DFT results

## triclinic C15H15N3S [P-1]
r2SCAN+rVV10 results
2p-projected electron count per C site in the occupied bands: 2.8
centre of gravity of the occupied C 2p states with respect to the top of the valence band: -5.00 eV
1s-projected electron count per H site in the occupied bands: 0.7
centre of gravity of the occupied H 1s states with respect to the top of the valence band: -6.06 eV
2p-projected electron count per N site in the occupied bands: 3.5
centre of gravity of the occupied N 2p states with respect to the top of the valence band: -5.77 eV